Simulation summary

orthorhombic Ba1 Ni4 Sr1 (space group Immm); PET-OMat-S (machine-learned potential) (remark: without LO-TO splitting); highest phonon wavenumber at q = 0 (without LO–TO splitting): 253 cm^-1
triclinic Cl2 Ga1 I1 (space group P1̄), at 2 GPa; HSE06+D3 (remark: without LO-TO splitting); highest phonon wavenumber at q = 0 (without LO–TO splitting): 424 cm^-1
Rb2HfIBr5 (space group I4mm); PBEsol (remark: without LO-TO splitting); highest phonon wavenumber at q = 0 (without LO–TO splitting): 198 cm^-1
rhombohedral K1 S1 Te1 Y1 (space group R3m); HSE06 (remark: without LO-TO splitting); highest phonon wavenumber at q = 0 (without LO–TO splitting): 241 cm^-1
MgY2In (space group Fm-3m); LDA (remark: without LO-TO splitting); highest phonon wavenumber at q = 0 (without LO–TO splitting): 226 cm^-1
pseudowollastonite-type SrSiO₃, under biaxial strain of +1.6% in the (100) plane, other dimensions fixed; PET-OMAD-S (machine-learned potential) (remark: without LO-TO splitting); highest phonon wavenumber at q = 0 (without LO–TO splitting): 1090 cm^-1
orthorhombic O4 Si1 Ti1 (space group Cmmm); r²SCAN (remark: without LO-TO splitting); highest phonon wavenumber at q = 0 (without LO–TO splitting): 874 cm^-1
rhombohedral Se2 Sn1 Zn1 (space group R3m), at 4 GPa; rVV10 (remark: without LO-TO splitting); highest phonon wavenumber at q = 0 (without LO–TO splitting): 239 cm^-1
monoclinic Cd1 Se4 Te1 Zn4 (space group Cm); PET-OMAD-S (machine-learned potential) (remark: without LO-TO splitting); highest phonon wavenumber at q = 0 (without LO–TO splitting): 219 cm^-1
hexagonal Si1 Sn1 (space group P6₃mc), +2% equibiaxial strain in (0001); PET-OMAD-S (machine-learned potential) (remark: without LO-TO splitting); highest phonon wavenumber at q = 0 (without LO–TO splitting): 334 cm^-1
monoclinic B1 S3 Y1 (space group C2/m); PBEsol (remark: without LO-TO splitting); highest phonon wavenumber at q = 0 (without LO–TO splitting): 686 cm^-1
monoclinic F2 H4 P2 Sn1 (space group C2/m), -2% equibiaxial strain in (001); rVV10 (remark: without LO-TO splitting); highest phonon wavenumber at q = 0 (without LO–TO splitting): 2402 cm^-1
Y2H2SeS3 (space group Pm), +0.75% uniaxial strain along [010]; r2SCAN+D3(BJ) (remark: doubtful: the cell may not be fully relaxed; without LO-TO splitting); highest phonon wavenumber at q = 0 (without LO–TO splitting): 2643 cm^-1
tetragonal La1 Si4 Sr1 (space group I4̄m2); PET-MAD-S 1.6 (machine-learned potential) (remark: without LO-TO splitting); highest phonon wavenumber at q = 0 (without LO–TO splitting): 424 cm^-1
pyrochlore Ca₂Ta₂O₇, uniaxial [111] strain of -3%; r²SCAN (remark: without LO-TO splitting); highest phonon wavenumber at q = 0 (without LO–TO splitting): 956 cm^-1
tetragonal Au1 Bi1 F4 (space group I4₁/amd); HSE06 (remark: without LO-TO splitting); highest phonon wavenumber at q = 0 (without LO–TO splitting): 409 cm^-1
rhombohedral In4 P1 Sb3 (space group R3m), lattice parameters set to Ga₄PSb₃ values; PBEsol (remark: without LO-TO splitting); highest phonon wavenumber at q = 0 (without LO–TO splitting): 355 cm^-1
Ru6GeSi2 (space group P-62m); PBEsol (remark: without LO-TO splitting); highest phonon wavenumber at q = 0 (without LO–TO splitting): 457 cm^-1
AgCuIn2S4 (space group I-4), at 4 GPa; PET-MAD-S 1.6 (machine-learned potential) (remark: without LO-TO splitting); highest phonon wavenumber at q = 0 (without LO–TO splitting): 338 cm^-1
rhombohedral Al1 Ga1 N2 (space group R3m); PBEsol (remark: without LO-TO splitting); highest phonon wavenumber at q = 0 (without LO–TO splitting): 777 cm^-1
ZrTe (space group P-6m2), +0.75% uniaxial strain along [11-20]; PBEsol (remark: without LO-TO splitting); highest phonon wavenumber at q = 0 (without LO–TO splitting): 210 cm^-1
cubic Mn1 O1 Zr3 (space group Pm3̄m); BEEF-vdW (remark: without LO-TO splitting); highest phonon wavenumber at q = 0 (without LO–TO splitting): 512 cm^-1
tetragonal Al3 Cu1 Fe2 (space group P4/mmm), +1.5% uniaxial deformation along [110], cell otherwise fixed; PBEsol (remark: without LO-TO splitting); highest phonon wavenumber at q = 0 (without LO–TO splitting): 375 cm^-1
tetragonal Mo1 Pt6 Zn1 (space group P4/mmm); PBEsol (remark: without LO-TO splitting); highest phonon wavenumber at q = 0 (without LO–TO splitting): 216 cm^-1